First-principles data

Crystal; Space group; Functional; Result
ZnAl2O4(100) on a tetragonal BaTiO3(100) substrate; -; r2SCAN+rVV10 with HSE06 band edges; "valence-band edge of ZnAl2O4 above that of BaTiO3 -1.94 eV; conduction-band edge of ZnAl2O4 above that of BaTiO3 0.812 eV"
(001)-oriented ErOsIr surface; Imma; r2SCAN; surface formation energy 2.27 J/m^2